Simulation summary

DFT (PBEsol) predicts that tungsten on the silicon site in wurtz-stannite MgCu2SiSe4 (1 out of 4) has a total magnetization of the cell of 2 μ_B and a maximum spin magnetic moment on a single atom of 1.107 μ_B.